First-principles data

Formula & Space group & Theory & Bulk modulus [GPa] \\
\hline
PrIn2Cl5 & Pnma & r2SCAN+rVV10 & 24 \\
Ba3FeSbO7 & I4mm & r2SCAN+U & 102 \\
MnCo2Sn3 & Cmmm & DFT (r2SCAN) & 99 \\
HfPt6Ga & P4/mmm & DFT (r2SCAN) & 241 \\
Ca2Pd12P7 & P-3 & DFT (r2SCAN) & 142 \\
monoclinic Ba$_2$ZnInN & P2$_1$/m & r2SCAN+rVV10 & 35 \\
monoclinic Rb$_3$LaAc$_2$O$_6$ & C2/m & DFT (r2SCAN) & 65 \\
tetragonal HfGeSe & P4/nmm & DFT (r2SCAN) & 118 \\
tetragonal ZrTi$_4$Cu & P4/mmm & DFT (r2SCAN) & 115 \\
Ba4AgAuO6 & Cmcm & DFT (r2SCAN) & 79 \\
La2Cu3AuGe4 & P-4m2 & DFT (r2SCAN) & 102 \\
monoclinic C$_2$H$_6$BaN$_4$O$_5$ & P2$_1$/c & r2SCAN+rVV10 & 33 \\